Calculated properties

| crystal | symmetry | functional | formation energy [eV/atom] |
|---|---|---|---|
| NpSc3Na3Se8 | R-3m | r2SCAN+rVV10 | -1.78 |
| Rb3PCl6 | P21/c | r2SCAN+rVV10 | -1.64 |
| Y2PmK3S6 | C2/m | r2SCAN+rVV10 | -2.19 |
| MnCoSi | P-62m | DFT-r2SCAN | -0.44 |
| MoPt2Ge2Si | Pmc21 | DFT-r2SCAN | -0.47 |
| ZrCo5 | P6/mmm | DFT-r2SCAN | -0.09 |
| BiLaCa | I4/mmm | r2SCAN+rVV10 | -0.91 |
| AlMgSr | Pnma | DFT-r2SCAN | -0.16 |
| NiTi4O20P4 | P21/c | r2SCAN+U | -2.63 |
| Sc3AlC4 | Immm | DFT-r2SCAN | -0.57 |
| Rh4Cu5 | I4/mmm | DFT-r2SCAN | 0.07 |
| Zn6Ni5Co | Cmmm | DFT-r2SCAN | -0.20 |
| RuCoScSi | F-43m | DFT-r2SCAN | -0.63 |
| EuLi2SiS4 | I-42m | DFT-r2SCAN | -1.56 |
| Ba4AgGaS6 | P21/c | r2SCAN+rVV10 | -1.90 |
| Mn6O11F | C2 | r2SCAN+U | -1.90 |
| RbTiI3 | C2/m | r2SCAN+U+rVV10 | -1.29 |
| CoSCl | Pmmn | r2SCAN+rVV10 | -0.71 |
| Au2PtSc | P4mm | DFT-r2SCAN | -0.77 |
| La3CoAl3Ge2 | P-62m | DFT-r2SCAN | -0.66 |
| K3NaCe2O6 | C2/m | DFT-r2SCAN | -2.66 |
| InAg3Mg4 | P4/mmm | DFT-r2SCAN | -0.18 |
| CuN4O10 | P21/m | r2SCAN+U+rVV10 | -0.36 |
| Ti2MoB2 | P4/mbm | DFT-r2SCAN | -0.72 |